First-principles data

cubic MnKC<sub>3</sub>N<sub>3</sub> [Fm-3m, No. 225]; SevenNet-0 (machine-learned potential) (remark: without LO-TO splitting); highest phonon wavenumber at q = 0 (without LO–TO splitting) 1998 cm-1
tetragonal LaPdGa<sub>2</sub>Si (lanthanum palladium gallium silicide) [I4mm, No. 107]; PET-OMat-S (machine-learned potential); formation energy per atom -0.75 eV atom⁻¹
tetragonal ScCu<sub>2</sub>O<sub>4</sub> (scandium copper oxide) [I4<sub>1</sub>/a, No. 88]; SevenNet-l3i5 (machine-learned potential); formation energy per atom -1.58 eV atom⁻¹
Mg4Au3Ga [R-3m]; HSE; DOS within ~0.2 eV of E<sub>F</sub> 0.243 states/eV per atom